First-principles data

- hexagonal InZn3PAs2 (space group P-6m2): RPBE DOS near EF (about ±0.2 eV) 0.438 states/eV per atom
- MnCoNi2 (space group Pmmm), +1% uniaxial strain along [001], other dimensions held: PW91 DOS near EF (about ±0.4 eV) 1.190 states/eV per atom, maximum site-projected spin moment 2.914 Bohr magnetons